DFT results

We ran DFT-PBE on the (010) face of PtPd3Ni2Si3 in Amm2 (film thickness 5.3 Å) and found that its calculated bandgap is 0.00 eV.